Within r2SCAN+rVV10, the gadolinium scandium antimonide GdScSb [P4/nmm, tetragonal] is found to have a shear modulus of elasticity of 38 GPa and a Young modulus of 98 GPa.